Simulation summary

(112) LaCuAs₂ surface [No. 12] / learned potential, on a structure that it relaxed and DFT didn't / adsorption energy of H by a learned potential, on a structure that it relaxed and DFT didn't: -0.08 eV / adsorption energy of CH3 by a learned potential, on a structure that it relaxed and DFT didn't: 0.50 eV / adsorption energy of H less that of CH3 by a learned potential, on a structure that it relaxed and DFT didn't: -0.58 eV
Cu2Zn [Immm], (101) surface / learned potential, on a structure that it relaxed and DFT didn't / adsorption energy of H by a learned potential, on a structure that it relaxed and DFT didn't: -0.07 eV / adsorption energy of CH3 by a learned potential, on a structure that it relaxed and DFT didn't: 1.10 eV / adsorption energy of H less that of CH3 by a learned potential, on a structure that it relaxed and DFT didn't: -1.18 eV
(001) Co₂Ni₃Zn₄ surface [No. 10] / learned potential, on a structure that it relaxed and DFT didn't / adsorption energy of H by a learned potential, on a structure that it relaxed and DFT didn't: -0.58 eV / adsorption energy of CH3 by a learned potential, on a structure that it relaxed and DFT didn't: 0.63 eV / adsorption energy of H less that of CH3 by a learned potential, on a structure that it relaxed and DFT didn't: -1.21 eV
(010) NdMg₂Ni surface [No. 63] / learned potential, on a structure that it relaxed and DFT didn't / adsorption energy of H by a learned potential, on a structure that it relaxed and DFT didn't: -0.67 eV / adsorption energy of N by a learned potential, on a structure that it relaxed and DFT didn't: -1.78 eV / adsorption energy of H less that of N by a learned potential, on a structure that it relaxed and DFT didn't: 1.11 eV
(102) LaCuBiAs surface [No. 129] / learned potential, on a structure that it relaxed and DFT didn't / adsorption energy of H by a learned potential, on a structure that it relaxed and DFT didn't: -0.24 eV / adsorption energy of CH3 by a learned potential, on a structure that it relaxed and DFT didn't: 0.41 eV / adsorption energy of H less that of CH3 by a learned potential, on a structure that it relaxed and DFT didn't: -0.65 eV